Calculated properties

- GaInSe2, neutral V(Se) (next to 3 In) in a sheet, with +2% equibiaxial in-plane strain applied to a 36-atom cell: PBE+D3 (remark: doubtful) electron affinity 4.51 eV
- CsI, slab cut parallel to the (110) plane, about 10 Å thick, with thallium in place of the outermost cesium: r²SCAN electron affinity 3.69 eV
- Mo2S3Se in Cm, atomically thin sheet, number of layers: 2: PBE+D3(BJ) (remark: doubtful) electron affinity 4.13 eV
- HgO4S (100) in Pmn2_1, 9.8 Å thick film: r²SCAN electron affinity 6.01 eV
- HgZnO2 in P3m1, (11-20) surface, 3.4 Å film: PBE0+D3(BJ) electron affinity 3.28 eV
- Al2AsGa2N3 (010) in Cm, 5.1 Å thick film: GGA-PBEsol electron affinity 4.15 eV
- SSeW in R3m, atomically thin sheet, number of layers: 4: MS2 (remark: doubtful) electron affinity 5.77 eV
- MgO6V2 (010) in C2/m, 3.5 Å thick film: HSEsol electron affinity 4.52 eV